With MACE-MPA-0 (machine-learned potential), we obtain for Heusler HfPd2Sn (space group Fm-3m) an average volume per atom of 18.0 Å3/atom.
Calculations on the point defect As_Ga× (next to 4 Sb) in Al₅As₂Ga₂Sb₅ (space group R3m) (42-atom cell) with TASK yield a total spin moment ms of the cell of 0.008 Bohr magnetons and a maximum spin magnetic moment on a single atom of 0.001 Bohr magnetons.